When Rb2ClF (space group P4/mmm) is calculated with PET-OMAD-S (machine-learned potential) (remark: doubtful: the cell and its end members may not have kept one structure), the energy of mixing from RbCl and RbF in the Fm-3m structure is 94.05 meV/atom.